Simulation summary

We ran r²SCAN on rhombohedral Mo₆Be₂C₇ (molybdenum beryllium carbide) [R3̄m] and found that its magnetic moment is 0.00 Bohr magnetons per atom.

We ran r2SCAN+rVV10 on monoclinic Br3 Lu1 Se2 W1 [C2] and found that its magnetic moment is 0.00 Bohr magnetons per atom.

We ran r2SCAN+D4 on hexagonal ZrTe₂ (zirconium telluride) [P6₃mc] and found that its magnetic moment is 0.00 Bohr magnetons per atom.

When monoclinic F1 Mo1 O3 Rb1 [Cm] is calculated with r²SCAN, the magnetic moment is 0.00 Bohr magnetons per atom.

We ran r2SCAN+rVV10 on tetragonal EuTe₂ (europium telluride) [I4/mmm] (remark: the magnetic order is undecided) and found that its magnetic moment is 2.15 Bohr magnetons per atom.

We ran PBE0 on monoclinic K1 O5 Si1 Ta1 [Cm] and found that its magnetic moment is 0.00 Bohr magnetons per atom.

We ran r²SCAN on B2 AgF and found that its magnetic moment is 0.00 Bohr magnetons per atom.

When tetragonal BaPd₂Si₂ (barium palladium silicide) [P4/nmm] is calculated with r²SCAN, the magnetic moment is 0.00 Bohr magnetons per atom.